Simulation summary

Compound	Case	Theory	Pore expansion ⟨Δr_∥⟩ (mean in-plane displacement of the nearest atoms, positive away from the guest) [Å]
single H2S molecule on a free-standing nanoporous h-BN monolayer (one N and its three nearest neighbours removed, 6 pore-edge atoms substituted by O)	saddle-point configuration for penetration	r²SCAN+rVV10	0.13